Task: estimate the r2SCAN+rVV10 result for Cs$_2$SeS in Pmc2$_1$, no. 26.
Answer: ΔE$_f$ -1.16 eV/atom

Q: What does r2SCAN meta-GGA give for tetragonal inverse spinel Mg$_2$SnO$_4$?
A: The ΔE$_f$ is -2.51 eV/atom.

Task: estimate the r2SCAN+U result for Sr$_2$CoMnO$_6$ in Fm-3m, no. 225.
Answer: ΔE$_f$ -2.19 eV/atom

Q: What does r2SCAN meta-GGA give for BaMo$_2$As$_2$ in P-3m1, no. 164?
A: The ΔE$_f$ is -0.44 eV/atom.

Q: What does optB86b-vdW give for CuCdI$_3$ in P3m1, no. 156?
A: The ΔE$_f$ is -0.39 eV/atom.

Task: estimate the r2SCAN meta-GGA result for CsLiH$_2$ in Cmce, no. 64.
Answer: ΔE$_f$ -0.37 eV/atom

Q: What does r2SCAN meta-GGA give for LaGdAc$_2$O$_6$ in Pm, no. 6?
A: The ΔE$_f$ is -3.62 eV/atom.

Task: estimate the HSE06+D3 result for CaIn$_2$Se$_4$ in I-4, no. 82.
Answer: ΔE$_f$ -1.03 eV/atom

Task: estimate the r2SCAN meta-GGA result for AuCu3-type LuPd$_3$.
Answer: ΔE$_f$ -0.92 eV/atom

Q: What does r2SCAN meta-GGA give for AcN in Fm-3m?
A: The ΔE$_f$ is -1.29 eV/atom.

Q: What does r2SCAN+rVV10 give for Td-NbIrTe$_4$?
A: The ΔE$_f$ is -0.47 eV/atom.

Task: estimate the r2SCAN meta-GGA result for Sr$_3$Ca$_3$(BO$_3$)$_4$ in R32, no. 155.
Answer: ΔE$_f$ -3.11 eV/atom